Compound; System; Method; Remark; Transition-state energy relative to the gas-phase molecule and pristine glass [eV]
hydrogenated amorphous silicon carbonitride (SiCN:H) with 39% H (modelled as Si36N22C28H54); reaction Si-CH3 + NH3 → Si-NH2 + CH4 of one molecule with one Si-CH3 bond, lowest found in a search over such bonds; rev-vdW-DF2 on r²SCAN+rVV10 geometries; "barely checked against measurements; the glass is a bond-switching model; probably about 0.2 eV too low, to judge by coupled cluster on molecules"; 1.47